First-principles data

AM05 run on Sr10N4SeS3 in P1 finished: average electron effective mass = 0.27 m_e